Calculated properties

single Al adatom on Cu(110) with both in-plane lattice constants reduced by 1.5% by RPBE (remark: not checked against measurements) → ΔE_hop, easy direction 0.226 eV, Ed (hopping, second easiest direction) 1.017 eV, exchange-mechanism migration barrier of the adatom at the surface 0.156 eV
one adsorbed Au atom on the bare (110) surface of NiAl by rev-vdW-DF2 (remark: the same calculation in r2SCAN+rVV10 missed its lab check on barriers) → ΔE_hop, easy direction 0.287 eV
individual Ir atom on the (111) surface of Pd by r2SCAN+rVV10 (remark: this method missed its lab check on barriers; the slab's magnetism may be an artefact) → ΔE_hop, easy direction 0.120 eV
single W adatom on θ-TaN(0001) where NH fills every position of the next N by r2SCAN+rVV10 (remark: this method missed its lab check on barriers; the adatom is metastable, as it's lower once it enters or rearranges the surface; it may sink or react before it hops; it has partly or wholly broken a bond of the surface; the slab's magnetism may be an artefact; an idealized termination) → ΔE_hop, easy direction 2.093 eV